We ran HSE06+D3(BJ) on O_i near the a-HfO2/1L-MoS2 interface (0.4 Å into the monolayer MoS2 from interface 1, bonded to 3 Hf at charge +1, bonded to 3 Hf at charge -2) (remark: one site in one model; a metastable level; its depth differs with its charge; this method missed its lab check) and found that its thermodynamic charge transition level ε(-1/-2) relative to the valence band maximum of monolayer MoS2 is 0.67 eV, its (-1/-2) thermodynamic charge transition level referenced to the conduction-band minimum of monolayer MoS2, positive downward is 1.45 eV, its thermodynamic charge-state transition energy (-1/-2) measured from the valence band top of amorphous HfO2 is 1.50 eV and its trap level (-1/-2) below EC of a-HfO2 is 4.05 eV.